| compound | symmetry | method | calculated electronic band gap [eV] |
|---|---|---|---|
| In₂Mg₄NiPt | P6̄m2, hexagonal | r2SCAN | 0.00 |
| Cl₆Ti₂Tl | C2/m, monoclinic | HSE06 | 0.99 |
| CaCs₄F₁₂Mn₃ | Im3̄m, cubic | HSE06 | 6.01 |
| C₈H₂₀Cl₂N₂O₃Pt | P1̄, triclinic | HSE06 | 4.10 |
| GaO₈Se₂Tl | C2/m, monoclinic | HSE06 | 4.55 |
| MoNi₂Rh | Pmmn, orthorhombic | r2SCAN | 0.00 |
| Se₄SiSr₂ | Pnma, orthorhombic | HSE06 | 3.44 |
| CsF₆InNi | Imma, orthorhombic | HSE06 | 4.82 |
| Eu2ZnO2BrCl | I4mm | HSE06 | 2.26 |
| CaMn₂MoO₁₂Ra₄ | R3m, rhombohedral | HSE06 | 3.34 |
| C₁₈H₂₀Cl₆N₂Si₂ | P1̄, triclinic | HSE06 | 4.12 |
| MgS₄SiTl₂ | I4̄2m, tetragonal | r2SCAN | 1.19 |